Task: estimate the r2SCAN+rVV10//rev-vdW-DF2 result for the Al(CH3)Br2* fragmentation step giving AlBr2* + CH3* on an Mo(321) slab (remark: the same calculation in rev-vdW-DF2 missed its lab check; only an estimate, as no saddle converged; a reactant or product has no intact minimum).
Answer: TS energy vs. gas-phase reactant -2.11 eV

Q: What does rev-vdW-DF2 give for the splitting of surface-bound CH3OH into surface-bound CH2OH and H on the ruthenium (0001) surface already carrying 1.9 ethylcyclopentadienyl ligands per square nanometer (1.59 nm² cell) (remark: this method missed its lab check on clean surfaces' barriers; any barrier to entering the layer is left out)?
A: The TS energy vs. gas-phase reactant is 0.17 eV.